EuMo2Fe10 (space group Immm, #71) / PBE+U / volume 13.5 Å³ per atom
GeSb2Se4, 2D sheet / DFT (LDA) (remark: doubtful) / ionization energy 5.01 eV
ordered TiCl1.5I1.5 (space group Pm, #6), +2.25% uniaxial strain along [010] / PBE+D3(BJ) / longest distance from I to its first shell of neighbours 2.817 Å / mean transverse strain -0.434 %
Co7GeSi (space group P3m1, #156) / DFT-PBE / density of states within about 0.2 eV of the Fermi level 1.124 states/eV per atom / spin polarisation near the Fermi level -58.92 % / largest spin moment on one atom 1.569 μB
PbMgSSe (space group P3m1, #156) / DFT-PBEsol / theoretical band gap 0.95 eV
HfZr2Cr (space group Pmmm, #47), -3% biaxial strain in the (010) plane / DFT-PBEsol / longest distance from Cr to its first shell of neighbours 3.421 Å / strain normal to the (010) plane 3.466 %
Th2P2SeS (space group P21/m, #11), at 3 GPa / DFT (r2SCAN) / volume 21.9 Å³ per atom
SiC (space group P63/mmc) / PET-OMAD-S (machine-learned potential) / energy relative to the P3m1 structure 518.2 meV/atom
PtPdSi2 (space group Pmn21, #31), +1.5% uniaxial strain along [010] / DFT (r2SCAN) / longest distance from Si to its first shell of neighbours 2.845 Å / mean transverse strain -0.457 %
Sr2TiNbO6 (space group I4/m), +2% biaxial strain in the (001) plane / SevenNet-0 (machine-learned potential) / volume 13.2 Å³ per atom
W4CrN5 (space group I4/m, #87), at 3 GPa / DFT (r2SCAN) / density of states within about 0.2 eV of the Fermi level 0.250 states/eV per atom / spin polarisation near the Fermi level 20.50 % / largest spin moment on one atom 2.924 μB
ordered AlP0.375As0.625 (space group Pm, #6), -1.2% uniaxial strain along [001] / DFT-PBEsol / volume 21.8 Å³ per atom
Mn2HfTiO6 (space group R3, #146) / SevenNet-0 (machine-learned potential) / lowest optical phonon at the zone centre (negative if imaginary) 120.8 cm⁻¹
GaAl2NP2 (space group P3m1, #156) / PBEsol+D3(BJ) / volume 16.5 Å³ per atom
ScGaAlN3 (space group P3m1) / MACE-MPA-0 (machine-learned potential) / lowest optical phonon at the zone centre (negative if imaginary) 111.8 cm⁻¹
HgMnAl4Se8 (space group F-43m, #216) / DFT-PBE (remark: not the ground state) / hole mass (harmonic mean over directions) 0.486 m_e / largest spin moment on one atom 4.737 μB